DFT results

Formula  Case  Method  Remark  Infrared intensity (per cell, field normal to the surface) [km/mol]
α-cristobalite SiO2(101) slab bearing 4.9 single silanols (≡Si-OH) per square nanometer of surface  band of the bend of OH bonded to Si (one mode per cell) at the reacting site after the step O-Hf(C5H5)(NMe2)(OH)* + H2O → O-Hf(C5H5)(OH)2* + HNMe2 (earlier: HfCp(NMe2)3 binds at O-H and loses NMe2 as HNMe2, then H2O replaces the grafted group's NMe2 with OH, releasing HNMe2), in-plane cell area of 1.6 nm²  PBEsol  not checked against measurements; the product may have lower forms  34